Crystal  Space group  Case  Method  Remark  Result
V7W6(10-11) slab  R-3m  12.6 Å film  DFT-r2SCAN  -  DOS near EF (about ±0.2 eV) 0.928 states/eV per atom
Mg2OSc6  Fm-3m  -  DFT-HSE06  -  DOS near EF (about ±0.2 eV) 0.705 states/eV per atom
ScBN2  C2/m  (001) surface, 9.8 Å film  DFT-PBEsol  -  DOS near EF (about ±0.2 eV) 0.132 states/eV per atom
Au4Lu(1 0 1) slab  I4/m  10.5 Å film  DFT-r2SCAN  -  DOS near EF (about ±0.2 eV) 0.345 states/eV per atom
YbGa2Al2  I4/mmm  (100) surface, 8.3 Å film  DFT-PBEsol  -  DOS near EF (about ±0.2 eV) 1.287 states/eV per atom
BaBi3  Pm-3m  -  DFT-PBEsol  -  DOS near EF (about ±0.2 eV) 0.575 states/eV per atom
AgAu5Sc6  -  film with its surfaces parallel to the (010) planes, about 7 Å thick ({110} on the underlying cubic axes), with Li for the outermost Au  OFR2  -  DOS near EF (about ±0.2 eV) 1.432 states/eV per atom
Hg2U(11-20) slab  P6/mmm  10.1 Å film  DFT-r2SCAN  -  DOS near EF (about ±0.2 eV) 0.909 states/eV per atom; spin polarization P close to the Fermi level 11.19 %; largest atomic spin magnetic moment 3.158 μB
MoTa4W5(1 1 0) slab  P4/mmm  4.5 Å film  DFT-r2SCAN  -  DOS near EF (about ±0.2 eV) 1.277 states/eV per atom
Cu2LiP2Yb(10-10) slab  P-3m1  3.4 Å film  DFT-HSE06  doubtful  DOS near EF (about ±0.2 eV) 0.435 states/eV per atom
Ir5TaW4  P4/mmm  -  DFT-PBEsol  -  DOS near EF (about ±0.2 eV) 0.532 states/eV per atom; isotropic shear modulus μ (Hill approximation) 195.1 GPa; aggregate Young's modulus Y (VRH) 493.5 GPa; elastic modulus C11 702.2 GPa; elastic modulus C12 107.2 GPa; elastic modulus C13 231.0 GPa
CuPd4Sn  C2/m  -  DFT-PBEsol  -  DOS near EF (about ±0.2 eV) 0.426 states/eV per atom; isotropic shear modulus μ (Hill approximation) 40.25 GPa; aggregate Young's modulus Y (VRH) 112.3 GPa; Voigt-Reuss-Hill Poisson ratio ν_VRH 0.395; isotropic aggregate VP 4.534 km s⁻¹; polycrystalline transverse sound velocity 1.887 km s⁻¹